{"formula": "orthorhombic Pt3Zn3Sn2", "sg": "Pmm2, No. 25", "xc": "PET-OMat-S (machine-learned potential)", "lowest optical phonon at the zone centre (negative if imaginary) [cm⁻¹]": 22.91}
{"formula": "Pb3Si3N8", "sg": "R3", "xc": "PBEsol", "remark": "doubtful: the gap is so narrow that the bands may be inverted", "mean electron effective mass [electron masses]": 0.13}
{"formula": "monoclinic ordered CdSe0.25Te0.75", "sg": "Pm, No. 6", "xc": "Stillinger-Weber (force field)", "volume [Å³ per atom]": 32.3}
{"formula": "trigonal GeBi4Te7", "sg": "P-3m1, No. 164", "case": "at 6 GPa", "xc": "HSE06@PBE", "remark": "doubtful: the step to a band edge, which was taken from another method's bands, may not hold here", "theoretical smallest direct gap [eV]": 0.473, "measured": "GeBi4Te7 (P-3m1) at ambient pressure: band gap 0.21 eV (electrical resistivity)"}
{"formula": "orthorhombic ordered Si0.5Ge0.5", "sg": "Pmma, No. 51", "case": "-1% biaxial strain in the (010) plane", "xc": "AM05", "volume [Å³ per atom]": 21.2}
{"formula": "monoclinic ordered PbS0.25Te0.75", "sg": "Pm, No. 6", "xc": "PBE", "formation energy [eV per atom]": -0.49}
{"formula": "trigonal Hf2TiNb3N6", "sg": "P3m1, No. 156", "case": "+1.5% uniaxial strain along [11-20]", "xc": "LDA", "volume [Å³ per atom]": 10.5}
{"formula": "tetragonal GeInSbS4", "sg": "I-4m2, No. 119", "xc": "PET-MAD-S 1.6 (machine-learned potential)", "remark": "without LO-TO splitting", "highest zone-center phonon frequency [cm⁻¹]": 275}